Calculated properties

crystal & case & functional & remark & stable charge state q at E$_{F}$ = E$_{V}$ (amorphous InGaZnO$_{4}$) [e] & charge state of lowest formation energy at the conduction band minimum of amorphous InGaZnO$_{4}$ [e] \\
\hline
vacant O site with 2 of the surrounding O atoms replaced by 2 N near the SiO$_{2}$/InGaZnO$_{4}$ interface (both amorphous, model 2) & 2.3 Å into the amorphous InGaZnO4 from interface 1 & HSE06 & one site in one model; shallow levels aren't counted; a nearby site is lower; a lower state of another sort isn't counted; the defect moves or rebonds away from this site; includes a wider rearrangement of the stack; its depth differs with its charge & 4 & 0.00 \\
O vacancy with 2 added H atoms near the amorphous Al$_{2}$O$_{3}$/amorphous InGaZnO$_{4}$ interface & 0.7 Å into the amorphous InGaZnO4 from interface 2 & TASK & one site in one model; shallow levels aren't counted; the passivant doesn't stay bonded at the defect; its depth differs with its charge & 4 & 0.00 \\
O vacancy with 2 added F atoms near the amorphous HfO$_{2}$/amorphous InGaZnO$_{4}$ interface & 0.0 Å into the amorphous HfO2 from interface 1 & r²SCAN & one site in one model; shallow levels aren't counted; includes a wider rearrangement of the stack & 2 & 0.00 \\